Computed values

## NdYCu₂O₄ (No. 164)
r²SCAN results
2p-projected electron count per O site in the occupied bands: 5.0
O 2p-band center vs. VBM (occupied states): -3.43 eV

## ScTi₃S₆ (No. 2)
r²SCAN results
electric field gradient Vzz at Sc: -2.96 ×10²¹ V/m²
asymmetry parameter of the electric field gradient at Sc: 0.15
size of the Sc NMR quadrupolar coupling CQ: 15.8 MHz
highest ν_NQR(Sc): 3.37 MHz

## Ce₂Os₂Si₂C (No. 12)
r²SCAN results
net magnetization: 0.30 μ_B/atom

## Rb3TaTe2Se2 (Fmm2)
r2SCAN+rVV10 shifted to the HSE06 gap results
RI (long-wavelength limit): 2.18
ε∞: 4.77
real refractive index (589 nm): 2.42
zero-frequency electronic birefringence Δn(0): 0.071
birefringence value (Δn) at λ = 589 nm: 0.179
energy at which direct absorption first reaches 1 per micrometre: 2.43 eV

## PdPt₂Zn₃ (No. 123)
r²SCAN results
electric field gradient Vzz at Pd: 6.76 ×10²¹ V/m²
asymmetry parameter of the electric field gradient at Pd: 0.00
size of the Pd NMR quadrupolar coupling CQ: 108 MHz
highest ν_NQR(Pd): 32.4 MHz

## CaAu₈Zn₄ (No. 139)
r²SCAN results
size of the Zn NMR quadrupolar coupling CQ: 9.67 MHz
highest ν_NQR(Zn): 2.75 MHz

## Pd5Ge (C2/m)
r²SCAN results
shortest Pd–Ge bond length: 2.48 Å

## LaInBr₄ (No. 166)
r2SCAN+rVV10 results
energy above hull (E_hull): 78 meV atom⁻¹
atomization energy per atom: 3.84 eV atom⁻¹
calculated density: 4.64 g/cc

## Li₂MnHf₂Se₆ (No. 12)
r²SCAN results
⟨μ_spin(Mn)⟩ including induced moments: 5 μ_B

## Lu₄NiGa₁₂ (No. 229)
r²SCAN results
ε1 at 633 nm: -6.2
ε″(633 nm): 32

## ordered Mg₀.₅Zn₁.₅Ni (No. 191)
r²SCAN results
reflection dip wavelength λ_dip: 610 nm
reflectivity at the bottom of the spectral dip: 49 %

## Cu₅Sc₅O₁₃ (No. 1)
r2SCAN shifted to the HSE06 gap results
refractive index at 589 nm at 35° to the c axis: 2.09
589 nm refractive index along an indicatrix axis inclined at 18° to a: 2.12
refractive index n for 589 nm light polarised nearly perpendicular to (010): 2.61

## Sc2Rh5CuSi2 (P4/mbm)
r²SCAN results
ε″ (interband, 3 eV): 13
ε″ (interband, 5 eV): 9.0

## Tm2Cu(SO4)2(TeO3)2 (P-1)
r2SCAN shifted to the HSE06 gap results
remark: 4f levels left out
energy at which direct absorption first reaches 1 per micrometre: 4.71 eV
computed optical absorption onset relative to Eg: 0.38 eV
energy at which direct absorption first reaches 10 per micrometre: 6.58 eV
coefficient of direct absorption for 589 nm light: 0.00 per μm
ideal solar cell efficiency η (thickness L = 0.5 μm, direct absorption): 0.0 %

## Fe₃GaSn₂ (No. 191)
r²SCAN results
computed electronic band gap Eg with SOC included: 0.00 eV

## Tl₂Hg₃Se₄ (No. 15)
r2SCAN+rVV10 results
avg. Bader charge (Tl): 0.53 e
avg. Bader charge (Hg): 0.36 e
avg. Bader charge (Se): -0.54 e